barium strontium iron oxide BaSr2FeO5 (space group Immm), (010)-oriented surface, 11.7 Å thick film
functional: r2SCAN meta-GGA
work function: 3.80 eV

V3Ag2 intermetallic (space group I4/mmm), (110)-oriented surface, 8.5 Å thick film
functional: HSE06 hybrid DFT
work function: 4.22 eV

TiAgAl2 intermetallic (space group P4mm), (110)-oriented surface, 10.5 Å thick film
functional: rev-vdW-DF2
work function: 4.27 eV

GeSe, Al substituting for Ge in a sheet, 11.1% Al
functional: TASK
remark: doubtful
work function: 3.01 eV

zirconium palladium silicide ZrPd2Si2 (space group Cmc2_1), (010)-oriented surface, 11.2 Å thick film
functional: HSE06 hybrid DFT
work function: 4.21 eV

ordered CaMg1.5Zn0.5 (space group P6_3/mmc), (10-10)-oriented surface, 15.9 Å thick film
functional: DFT-LDA
work function: 3.08 eV

PtNi2 intermetallic, (010)-oriented film, approximately 11 Å thick
functional: r2SCAN meta-GGA
work function: 5.27 eV

palladium gold bismuth antimonide Pd3AuBi2Sb6 (space group R-3), (0001)-oriented surface, 11.1 Å thick film
functional: DFT-LDA
work function: 4.43 eV